Calculated properties

MgCd2Hg2Te5 [R3m], (11-20) facet, 6.9 Å thick layer by r2SCAN → electron affinity 3.81 eV
BaYNO [Pca21], (010) facet, 8.4 Å thick layer by HISS → electron affinity 0.74 eV
KCaClBr2 [Cmcm], (100) surface, 8.4 Å film by PBEsol → electron affinity 2.29 eV
Cs2NiH4 [I4/mmm], (100) facet, 6.1 Å thick layer by HSE06 → electron affinity 1.05 eV